Simulation summary

dissociation of WH2Cl into WHCl and H in the gas phase
functional: ωB97M-V//ωB97X-D3(BJ)
remark: not checked against measurements
bond dissociation energy at 0 K: 2.98 eV

gas-phase dissociation InMeCl2 → InMeCl + Cl
functional: CCSD(T)//ωB97X-D3(BJ)
remark: not checked against measurements
bond dissociation energy at 0 K: 3.94 eV

gas-phase dissociation BH(NMe3) → BH + NMe3
functional: B2GP-PLYP-D3(BJ)//ωB97X-D3(BJ)
remark: not checked against measurements; a ground state's spin is unsure
bond dissociation energy at 0 K: 1.07 eV

dissociation of gaseous SO(OH)2 into SO(OH) and OH, parent molecule: sulfurous acid
functional: PBE0-D3(BJ)//ωB97X-D3(BJ)
remark: not checked against measurements
bond dissociation energy at 0 K: 3.03 eV